Simulation summary

| Formula | Space group | Case | Theory | ΔE_sub [eV] |
|---|---|---|---|---|
| ordered Sn0.3125Ge0.4375Si0.25 | P3m1 | Pb replacing Sn (next to 3 Si and 1 Sn), on 1 of 15 sublattice sites | hybrid DFT (HSE06) | 0.61 |